Calculated properties

formula  system  functional  remark  ¹¹⁵In C_Q [MHz]  electric-field-gradient (EFG) asymmetry η
amorphous InGaZnO4 of low density (5.24 g/cm³)  In atom (bonded to 5 O; 3.65 Å from the defect) at an O vacancy holding one H (charge -1; as H on metal; the missing O was bonded to 2 In and 2 Zn; nearest metals Zn at 2.1 Å, In at 2.2 Å, In at 2.3 Å, Zn at 2.3 Å and Ga at 3.4 Å)  r²SCAN  such values missed their lab check, which had only other elements; a learned potential made the glass; it may ionize in a larger cell; metals trap two of the electrons, and in HSE06 such forms are almost never as stable as charge +1; the sign means little, as η is near 1  189  0.97